{"compound": "Ba2HfPdO6", "space_group": "Fm-3m", "method": "rSCAN", "formation energy per atom [eV/atom]": -2.71}
{"compound": "Rh-Cu-Al compound Rh2CuAl", "space_group": "P4/mmm, #123", "method": "PET-OMat-S (machine-learned potential)", "average volume per atom [A^3/atom]": 13.2}
{"compound": "Ba-Ag-Au-Bi compound Ba2AgAu4Bi3", "space_group": "P-4m2, #115", "method": "PET-OMAD-S (machine-learned potential)", "frequency of the lowest Γ-point optical mode (negative values denote imaginary frequencies) [cm^-1]": -39.58}
{"compound": "Rh-Al compound Rh7Al", "space_group": "Fm-3m, #225", "method": "GFN1-xTB (tight binding)", "arithmetic mean of the Voigt and Reuss shear moduli [GPa]": 106.3, "VRH-averaged elastic modulus E [GPa]": 267.6, "c11 [GPa]": 285.5, "c12 [GPa]": 134.6, "c44 [GPa]": 133.7, "Poisson's ratio from the Hill-averaged bulk and shear moduli": 0.259}